Simulation summary

crystal, space group, functional, average distance between W and its 10 nearest neighbours [angstrom], average distance between Mo and its 10 nearest neighbours [angstrom]
W2MoGeSi5, "Cm, #8", PBEsol, 2.628, 2.623